When the (10-10) facet of hR24-tungsten triboride (film thickness 6.0 Å) is calculated with HSE06, the density of states N(E) averaged over approximately EF ± 0.2 eV is 0.265 states/eV per atom.
We ran SCAN+rVV10 on the (1 0 0) facet of CrB-type niobium monoboride (No. 63) (film thickness 9.8 Å) and found that its density of states N(E) averaged over approximately EF ± 0.2 eV is 0.458 states/eV per atom.
When the (110) surface of NiAl5 (P4/mmm) (3.9 Å film) is calculated with r2SCAN (remark: doubtful), the density of states N(E) averaged over approximately EF ± 0.2 eV is 0.398 states/eV per atom.
We ran r2SCAN on the (1 1 0) facet of Au1 Ca1 Zn3 (No. 63) (film thickness 20.5 Å) and found that its density of states N(E) averaged over approximately EF ± 0.2 eV is 0.446 states/eV per atom.
When a sheet of HfTaSe2Te2 (Cm) (1 layer) is calculated with optB86b-vdW, the density of states N(E) averaged over approximately EF ± 0.2 eV is 0.488 states/eV per atom.
We ran optB88-vdW on Hf6ZrTi2 (P6/mmm) and found that its density of states N(E) averaged over approximately EF ± 0.2 eV is 0.957 states/eV per atom.
We ran HSE06 on Cu2 Ga1 Y2 (No. 15) and found that its density of states N(E) averaged over approximately EF ± 0.2 eV is 0.391 states/eV per atom.
When the (1 0 0) facet of Ca1 Ni4 Sb2 (No. 136) (film thickness 11.3 Å) is calculated with HSE06, the density of states N(E) averaged over approximately EF ± 0.2 eV is 0.406 states/eV per atom.
When the (10-10) facet of RhPdO2 delafossite (film thickness 4.4 Å) is calculated with HSE06, the density of states N(E) averaged over approximately EF ± 0.2 eV is 0.297 states/eV per atom.
When the (1 0 0) facet of Ge2 La1 Pd1 Zn1 (No. 119) (film thickness 6.3 Å) is calculated with MS-PBEl (remark: doubtful: the cell's symmetry or starting geometry may have kept it from a lower structure), the density of states N(E) averaged over approximately EF ± 0.2 eV is 0.552 states/eV per atom.
When Mg2Au2Ag3 (C2/m) is calculated with AM05, the density of states N(E) averaged over approximately EF ± 0.2 eV is 0.259 states/eV per atom.
We ran r2SCAN on CrIr2Rh (I-4m2) and found that its density of states N(E) averaged over approximately EF ± 0.2 eV is 0.886 states/eV per atom, its Fermi-surface average of vF is 4.489 10⁵ m/s, its spin polarisation near the Fermi level is 20.61 % and its largest single-site spin moment (m_max) is 2.312 μ_B.
When the (11-20) surface of YZrHCl (R3m) (5.3 Å film) is calculated with PBEsol, the density of states N(E) averaged over approximately EF ± 0.2 eV is 1.024 states/eV per atom.
We ran HSE06 on PdAl2 (Fm-3m) and found that its density of states N(E) averaged over approximately EF ± 0.2 eV is 0.327 states/eV per atom and its Fermi-surface average of vF is 12.56 10⁵ m/s.
When the (11-20) surface of Sc2BiSe (R3m) (5.8 Å film) is calculated with PBEsol, the density of states N(E) averaged over approximately EF ± 0.2 eV is 0.688 states/eV per atom.
We ran r2SCAN+rVV10 on the (1 0 1) facet of Bi1 O1 S2 Te1 (No. 129) (film thickness 11.3 Å) (remark: doubtful) and found that its density of states N(E) averaged over approximately EF ± 0.2 eV is 0.212 states/eV per atom.
When a (101) film of Mg2HfZn3 (about 12 Å thick ({310} on the underlying cubic axes)) is calculated with PBEsol, the density of states N(E) averaged over approximately EF ± 0.2 eV is 0.506 states/eV per atom.
When the (11-20) facet of B4 Cr1 Ta1 (No. 191) (film thickness 4.6 Å) is calculated with r2SCAN, the density of states N(E) averaged over approximately EF ± 0.2 eV is 0.267 states/eV per atom, the spin polarisation near the Fermi level is 2.53 % and the largest single-site spin moment (m_max) is 0.851 μ_B.
When the (1 0 0) facet of Au1 Ni1 Pd1 Ti1 (No. 119) (film thickness 11.5 Å) is calculated with HSE06, the density of states N(E) averaged over approximately EF ± 0.2 eV is 0.396 states/eV per atom.
When Au1 Ni1 Sr3 (No. 12) is calculated with r2SCAN+rVV10, the density of states N(E) averaged over approximately EF ± 0.2 eV is 0.874 states/eV per atom.
When Ag1 Pd5 (No. 65) is calculated with rev-vdW-DF2, the density of states N(E) averaged over approximately EF ± 0.2 eV is 1.471 states/eV per atom.
When As2 Ca6 Ni1 (No. 189) is calculated with r2SCAN, the density of states N(E) averaged over approximately EF ± 0.2 eV is 0.563 states/eV per atom.
We ran HISS+SOC on the (10-10) facet of Al3 Ge2 Pt1 Y3 (No. 189) (film thickness 18.0 Å) and found that its density of states N(E) averaged over approximately EF ± 0.2 eV is 0.253 states/eV per atom.
We ran r2SCAN+rVV10 on the (0 0 1) facet of Au1 Ti2 (No. 139) (film thickness 5.6 Å) and found that its density of states N(E) averaged over approximately EF ± 0.2 eV is 2.449 states/eV per atom.